| compound | symmetry | method | calculated smallest valence-to-conduction band separation at the same k-point [eV] |
|---|---|---|---|
| orthorhombic Bi₂Se₂S | Pnma | HSE06 | 1.54 |